formula	space group	system	theory	remark	result	measured
I4/mcm W5Si3(101) on P3221 SiO2(10-10), fit 3	-	-	r2SCAN+rVV10	-	shortest distance across 1.86 Å	-
tetragonal FePt(001)/orthorhombic NiSi(001)	-	-	r2SCAN+rVV10	-	work of separation 4.26 J/m²; shortest distance across 2.28 Å; contact potential -0.0271 eV	-
tetragonal In(101)/hexagonal Ru7B3(10-10)	-	-	r2SCAN+rVV10	-	work of separation 2.98 J/m²; shortest distance across 2.43 Å; contact potential -0.825 eV	-
tetragonal Bi2O2Se(112)/monoclinic Ba3P14(011) heterojunction	-	-	r2SCAN+rVV10 with HSE06 band edges	-	valence offset (film less substrate) 0.0983 eV; conduction offset (film less substrate) -1.39 eV	-
SrCuSF	P4/nmm	-	r2SCAN+rVV10	-	formation energy -2.34 eV/atom	-
Sc5C	R-3m, no. 166	-	DFT-r2SCAN	the magnetic order is undecided	magnetic moment 0.39 μB/atom	-
tetragonal MgAs4(100)/hexagonal WS2(0001)	-	-	r2SCAN+rVV10	-	work of separation 0.242 J/m²; shortest distance across 2.62 Å; interface dipole 0.0390 eV	-
BL TaFeSe3	-	-	r2SCAN+rVV10	-	normal stiffness 55.6 GPa/nm; shear stiffness 20.1 GPa/nm; gap between the layers' outermost nuclei 2.17 Å	-
orthorhombic TiGe2(001)/monoclinic As2Se3(010)	-	-	r2SCAN+rVV10	-	shortest distance across 2.37 Å; interface dipole -0.536 eV	-
P21/c HfO2(11-1) on C2/c Y2SiO5(10-1)	-	-	r2SCAN+rVV10 with HSE06 band edges	-	valence offset (film less substrate) 0.464 eV; conduction offset (film less substrate) -0.431 eV	-
hexagonal Ti(0001)/tetragonal AlInAs2(112) [zincblende (110)], fit 3	-	-	r2SCAN+rVV10	-	shortest distance across 2.47 Å; interface dipole 0.0667 eV	-
Fm-3m VN(100) on P-6m2 WC(10-10)	-	-	r2SCAN+rVV10	-	work of separation 4.10 J/m²; shortest distance across 2.14 Å; contact potential -1.71 eV	-
cubic Xe(110)/cubic Gd2O3(110) heterojunction	-	-	r2SCAN+rVV10 with HSE06 band edges	4f levels left out	valence offset (film less substrate) -2.41 eV; conduction offset (film less substrate) -0.830 eV	-
cubic RuAl(100)/cubic Ca4Al6O13(100)	-	-	r2SCAN+rVV10	-	shortest distance across 2.03 Å; interface dipole 1.86 eV	-
orthorhombic NdScO3(101)/tetragonal AuBr(001) heterojunction	-	-	r2SCAN+rVV10 with HSE06 band edges	4f levels left out	valence offset (film less substrate) -0.939 eV; conduction offset (film less substrate) 2.68 eV	-
Fm-3m BaSe(100) on R-3m Ba2PCl(10-14)	-	-	r2SCAN+rVV10 with HSE06 band edges	-	valence offset (film less substrate) -0.792 eV; conduction offset (film less substrate) 0.0599 eV	-
interface between Tc3W and a-ZrO2	-	-	DFT-r2SCAN	a learned potential made the glass	work function of the parted electrode 4.25 eV; unrelaxed work of separation 2.82 J/m²	-
orthorhombic CsS(011)/cubic ZnS(110)	-	-	r2SCAN+rVV10	-	work of separation 0.206 J/m²; shortest distance across 3.52 Å; interface dipole -0.775 eV	-
Pm-3m TbHg(110) on C2/m Lu2Si2O7(110)	-	-	r2SCAN+rVV10	this method failed a lab check: work of separation	work of separation 1.32 J/m²	-
GaAs/InxGa1−xAs (x = 0.125) heterojunction grown on In0.0625Al0.9375As(001)	-	-	HSE06 + spin-orbit coupling	-	electron barrier from the first layer into the second -0.143 eV; hole barrier from the first layer into the second -0.00296 eV; calculated first layer's gap 1.20 eV; calculated second layer's gap 1.06 eV	-
film of tetragonal HfSiS(001) on tetragonal AlInP2(100) [zincblende (110)], fit 2	-	-	r2SCAN+rVV10 with HSE06 band edges	this method failed a lab check: a barrier's change between two metals on one substrate	electron barrier 1.25 eV; hole barrier 0.935 eV	-
Mg2ZnSe2S	Cmc2_1, no. 36	(010) surface	DFT-r2SCAN	-	surface energy 0.49 J/m2	-
tetragonal Bi2O2Se(103)/trigonal CaMg2Sb2(0001)	-	-	r2SCAN+rVV10	-	work of separation 0.922 J/m²; shortest distance across 1.97 Å; interface dipole 0.321 eV	-
film of cubic Mo(110) on cubic Si(110)	-	-	r2SCAN+rVV10 with HSE06 band edges	this method failed a lab check: a barrier's change between two metals on one substrate	electron barrier 0.429 eV; hole barrier 0.687 eV	Mo on Si: Schottky barrier for electrons = 0.68 eV (300 K, n-type, approximate), Schottky barrier for holes = 0.42 eV (300 K, p-type, approximate)